## MoAl2 (I4/mmm)
DFT (PBEsol) results
remark: doubtful: the cell is unstable against strain in DFT
elastic stiffness coefficient c11: 119.4 GPa
elastic stiffness coefficient c12: 208.9 GPa
elastic stiffness coefficient c13: 113.0 GPa
elastic stiffness coefficient c33: 216.8 GPa
elastic stiffness coefficient c44: 83.29 GPa

## B2NP (P-3m1)
PET-OMat-S (machine-learned potential) results
elastic stiffness coefficient c11: 10.53 GPa
elastic stiffness coefficient c12: 467.4 GPa
elastic stiffness coefficient c13: 52.77 GPa
elastic stiffness coefficient c33: 561.3 GPa
elastic stiffness coefficient c44: -131.5 GPa

## K2PtSi2 (P-3m1)
PET-MAD-S 1.6 (machine-learned potential) results
elastic stiffness coefficient c11: -2.33 GPa
elastic stiffness coefficient c12: 37.17 GPa
elastic stiffness coefficient c13: 2.08 GPa
elastic stiffness coefficient c33: 235.9 GPa
elastic stiffness coefficient c44: -4.71 GPa

## Ir2AgCuAl12 (P3m1)
PET-MAD-S 1.6 (machine-learned potential) results
elastic stiffness coefficient c11: 167.1 GPa
elastic stiffness coefficient c12: 121.1 GPa
elastic stiffness coefficient c13: 65.85 GPa
elastic stiffness coefficient c33: 170.7 GPa
elastic stiffness coefficient c44: 19.40 GPa

## AuInSeTe (P3m1)
DFT (PBE) results
remark: doubtful
elastic stiffness coefficient c11: 56.73 GPa
elastic stiffness coefficient c12: 58.06 GPa
elastic stiffness coefficient c13: 16.20 GPa
elastic stiffness coefficient c33: 45.01 GPa
elastic stiffness coefficient c44: 5.35 GPa

## ScLuO3 (P3m1)
MACE-MPA-0 (machine-learned potential) results
elastic stiffness coefficient c11: 268.1 GPa
elastic stiffness coefficient c12: 147.4 GPa
elastic stiffness coefficient c13: 107.9 GPa
elastic stiffness coefficient c33: 189.8 GPa
elastic stiffness coefficient c44: 85.76 GPa

## Ga2ZnSnO6 (P-6m2)
MACE-MPA-0 (machine-learned potential) results
elastic stiffness coefficient c11: 2.91 GPa
elastic stiffness coefficient c12: 400.8 GPa
elastic stiffness coefficient c13: 88.15 GPa
elastic stiffness coefficient c33: 153.6 GPa
elastic stiffness coefficient c44: 31.14 GPa

## rock-salt BaTe (Fm-3m)
SevenNet-0 (machine-learned potential) results
elastic stiffness coefficient c11: 45.89 GPa
elastic stiffness coefficient c12: 11.27 GPa
elastic stiffness coefficient c44: -0.59 GPa

## PbZnSe2 (P3m1)
PET-MAD-S 1.6+D3(BJ) (machine-learned potential) results
elastic stiffness coefficient c11: 55.23 GPa
elastic stiffness coefficient c12: 27.29 GPa
elastic stiffness coefficient c13: 16.70 GPa
elastic stiffness coefficient c33: 55.57 GPa
elastic stiffness coefficient c44: -125.3 GPa

## OsCo (Pm-3m), constrained to the FeCo lattice
PET-OMat-S (machine-learned potential) results
elastic stiffness coefficient c11: 391.8 GPa
elastic stiffness coefficient c12: 494.0 GPa
elastic stiffness coefficient c44: 280.2 GPa

## PtCuCo (F-43m)
PET-OMat-S (machine-learned potential) results
elastic stiffness coefficient c11: 147.6 GPa
elastic stiffness coefficient c12: 142.0 GPa
elastic stiffness coefficient c44: -5.45 GPa

## AgCu2Sn (F-43m)
PET-OMat-S (machine-learned potential) results
elastic stiffness coefficient c11: 81.92 GPa
elastic stiffness coefficient c12: 100.6 GPa
elastic stiffness coefficient c44: 22.18 GPa